Q: What does DFT-PBEsol give for the band of the Si-O stretch of OH bonded to Si (mixed with the motion of the slab's own bonds; the lower in wavenumber of 2 such; 2 modes per cell) at the reacting site after the step O-H* + O-HfCl3* → (O)2HfCl2* + HCl (earlier: HfCl4 binds at O-H and loses Cl as HCl) on OH-terminated amorphous SiO2 (4.1 OH nm⁻²) (slab model with a cell area of 1.5 nm²) (remark: not checked against measurements; one small patch, and a learned potential made the glass; the product may have lower forms; rough, from few k-points)?
A: The IR intensity per cell summed over both in-plane directions is 190 km/mol.

Q: What does PBEsol ΔSCF on r²SCAN+rVV10 geometries give for an F atom (in F4W; bonded to W, and to Mo of the surface; one of 3 alike) of the adsorbed product of the step WF5* → WF4* + F* (earlier: WF6 dissociates at its bond to F) on bare Mo(110) surface (adsorbed at an areal density of 0.89/nm²) (remark: not checked against measurements; the product may have lower forms)?
A: The F 1s core-level shift (CLS) from F bound to W in gas-phase WF6 after conversion to the vacuum scale by adding the adsorbate-free surface's work function is -3.70 eV.

Q: What does RPBE//r²SCAN+rVV10 give for the reaction Ga* + 3 F* + 2 CH4(g) → Ga vacancy + GaF(CH3)2(g) + 2 HF(g) at a top Ga atom (originally bonded to 3 F and 2 O) on fluorinated β-Ga2O3(010), θ(F) = 11.6 nm⁻² (in-plane supercell area: 1.37 nm2) (remark: r2SCAN+rVV10 missed its lab check on which materials etch; the surface is metastable, as it has a lower form)?
A: The overall reaction energy per atom removed is 3.72 eV.

Q: What does r²SCAN+rVV10 give for wurtzite AlN with Ca on 4.17% of the cation sites and Ge on 4.17% of the cation sites (stress-free, one quasi-random Al44Ca2Ge2N48 cell)?
A: The average Bader charge of Al is 2.50 e, the average Bader charge of Ca is 1.42 e, the average Bader charge of Ge is 2.07 e and the average Bader charge of N is -2.44 e.

Q: What does transition-state theory on optB88-vdW//r²SCAN+rVV10 give for dicarbonyl(methylcyclopentadienyl)(nitrosyl)molybdenum adsorbed on OH-covered Cu2O(100) (5.6 bridging OH per nm²), a model for native Cu oxide (A = 1.43 nm², P = 10 Pa) (remark: not checked against measurements)?
A: The log10 of the equilibrium fractional coverage by the intact molecule at 250 °C, ignoring reactions is -5.8.

Q: What does B2GP-PLYP-D3(BJ)//ωB97X-D3(BJ) give for gaseous TaH2F⁻ (quartet, anion of: fluorodihydridotantalum) (remark: the doublet is spin-contaminated, so the true gap may differ much; a ground state's spin is unsure)?
A: The ΔEel(quartet → doublet) is 0.05 eV.

Task: estimate the r²SCAN+rVV10 result for trimethyl(pyrrolidino)silane adsorbed on bare β-Mo2N(001) (molecular adsorbate, areal density 0.69 nm⁻²) (remark: the surface is metastable, as it has a lower form).
Answer: deformation energy of the surface 0.16 eV, energy cost of distorting the adsorbate from its free geometry to its adsorbed geometry 0.39 eV, adsorbate-slab interaction energy, excluding deformation energies -2.19 eV and non-local van der Waals contribution to the adsorption energy -0.86 eV

Q: What does PBEsol + Landauer transport give for Co substituting for Si at the Σ3 (112)[1-10] symmetric tilt grain boundary in fluorite CoSi2 (2.89 solute atoms per nm²) (remark: the same calculation in r2SCAN missed its lab check on pure metals' clean boundaries; what a magnetic solute adds depends strongly on the functional; the functionals differ on the solute's moment; may not be converged; its magnetic state is unsure)?
A: The impurity-induced excess boundary resistance (resistance × area) is 0.46 fΩ m², the resistance-area product is 2.07 fΩ m², the R̄ is 62.8 % and the conductance per area from the Landauer formula is 0.3040 ×10¹⁵ S/m².

Task: estimate the HSE06 on r²SCAN geometries result for As substituting for In at an IDB*-type inversion domain boundary on (10-10) in InN (P6_3mc) (charge state 0) (remark: not checked against measurements; the cell has little or no gap).
Answer: E_seg at the site nearest the fault plane, negative for binding 0.010 eV and E_seg at the most stable site near the fault, negative for binding -0.205 eV

Q: What does ωB97M-V//ωB97X-D3(BJ) give for the gas-phase dissociative ionization e⁻ + Si(nPr)(OMe)2 → Si(OMe)2 + nPr⁺ (rearranged) + 2 e⁻ (remark: not checked against measurements)?
A: The thermodynamic threshold energy at 0 K is 8.49 eV.

Task: estimate the r²SCAN+rVV10 with PBEsol's Born charges and ε∞ result for TiO2 in the anatase structure (film orientation: (001), biaxial strain: +1%, space group: I41/amd, axes: ideal anatase cell with a ≤ b, single domain, fixed strain, 0 K) (remark: this method missed its lab check).
Answer: secant permittivity along the film normal between ±1 MV/cm 27.4, electric-field-induced polarisation normal to the film plane at 1 MV/cm 2.34 μC cm⁻² and volumetric energy storage density (ESD) at 1 MV/cm applied across the film thickness 1.17 J/cm³

Task: estimate the r²SCAN on r²SCAN+rVV10 geometries result for one Ar atom in a-Si:H (10% H, H12Si108 cell) (at the minimum-energy site of one simulation cell, centre 2.57 Å from the closest atom of the guest-free glass, closest contact Ar···H = 2.65 Å) (remark: not checked against measurements; a learned potential made the glass).
Answer: solution energy (relative to the free gas, negative if bound) 0.00 eV

Q: What does r²SCAN+rVV10 give for BMe3 adsorbed on bare W(110) (molecular adsorbate, areal density 0.88 nm⁻²)?
A: The Q_Bader(adsorbate), net is -0.73 e and the adsorbate-induced work function change is -0.81 eV.

Q: What does B2GP-PLYP-D3(BJ)//ωB97X-D3(BJ) give for the gas-phase ion-pair formation e⁻ + Et2S2 → CH3CH2SS⁻ + C2H5⁺ + e⁻ (parent molecule: diethyl disulfide) (remark: not checked against measurements)?
A: The thermodynamic threshold energy at 0 K is 8.81 eV.

Q: What does ωB97M-V//ωB97X-D3(BJ) give for the gas-phase DEA channel MoCl2(CO) + e⁻ → MoCl2⁻ + CO (remark: not checked against measurements; a ground state's spin is unsure)?
A: The thermodynamic threshold energy at 0 K is -1.38 eV.

Q: What does DFT (r2SCAN) give for the N_O defect in a-In-Ga-O (In/Ga = 1/5) (O site, first coordination shell in the undefected structure: 3 Ga at 1.83, 1.95, 1.95 Å) (remark: a learned potential made the glass; not checked against measurements, and a related check on crystals missed; one site in one model)?
A: The (+/−) thermodynamic transition level above the valence band edge is 1.50 eV.

Task: estimate the LAK on r²SCAN geometries result for an O atom (bonded to 2 In, 1 Ga and 1 Zn; 2.74 Å from the defect) at interstitial H (charge -1; as H on metal; nearest metals In at 1.8 Å, Zn at 1.9 Å, Zn at 1.9 Å, Zn at 2.3 Å and Ga at 3.2 Å) in amorphous In-Ga-Zn oxide (In:Ga:Zn = 2:1:1) (remark: such values missed their lab check; a learned potential made the glass; usually not the lowest form at this charge).
Answer: ¹⁷O quadrupole coupling constant (C_Q) -2.16 MHz

Task: estimate the PBEsol (partly with r²SCAN force constants) + Boltzmann transport (3- and 4-phonon and isotope scattering) result for cubic AlP (T = 300 K, BTE-RTA).
Answer: phonon frequency at 10% thermal conductivity accumulation 0.86 THz, phonon frequency at 50% thermal conductivity accumulation 2.7 THz and phonon frequency at 90% thermal conductivity accumulation 5.6 THz

Task: estimate the DFT-PBEsol result for Ba-substituted perovskite SrTiO3 (5 Ba on Sr sites per 8 formula units) (single quasirandom supercell with Cm symmetry at zero stress) (remark: not checked against measurements).
Answer: lowest Γ-point optical phonon frequency (40-atom cell, no LO-TO splitting) 94 cm-1 and maximum zone-center optical frequency ω_max for the 40-atom cell excluding LO-TO splitting 792 cm-1

Task: estimate the hybrid DFT (HSE06) result for wurtzite Al0.75Sc0.25N in which Be replaces 8.33% of the cations and O replaces 8.33% of the anions (no applied stress, one SQS realization with cell contents Al32Sc12Be4N44O4, uniformly poled (one domain)) (remark: not checked against measurements).
Answer: elastic stiffness constant C11 301 GPa, elastic stiffness constant C12 130 GPa, elastic stiffness constant C13 119 GPa, elastic stiffness constant C33 231 GPa and elastic stiffness constant C44 103 GPa

Task: estimate the DD-PBE0 result for F on O's site in amorphous InGaZnO4 (cooled at 3 K/ps) (at an O site originally bonded to Ga at 1.84 Å, Ga at 1.86 Å, In at 2.20 Å) (remark: a learned potential made the glass; not checked against measurements; one site in one model).
Answer: (+/−) thermodynamic transition level below the conduction band edge -0.21 eV

Q: What does DFT (r2SCAN) give for w-GaN:Lu with Lu at 33.3% of cation sites ((0001) growth plane, -2% biaxial strain, one quasi-random Ga32Lu16N48 simulation cell, free of domain walls) (remark: not checked against measurements)?
A: The 33 component of the piezoelectric stress tensor e is 1.08 C/m2, the 31 component of the piezoelectric stress tensor e is -0.59 C/m2, the 15 component of the piezoelectric stress tensor e is -0.41 C/m2 and the e31,f is -1.09 C/m2.

Q: What does ωB97X-D3(BJ) give for gaseous InCp⁻ (doublet, rearranged, anion of: (cyclopentadienyl)indium) (remark: more diffuse functions might bind the anion more; the ion is at best metastable)?
A: The shortest d(In–C) is 2.759 Å.

Task: estimate the RPBE result for the Σ33(441)[1-10] symmetric tilt GB in bcc Ta (remark: not checked against measurements; may depend on the cell's size).
Answer: work of separation into two free surfaces 3.62 J m-2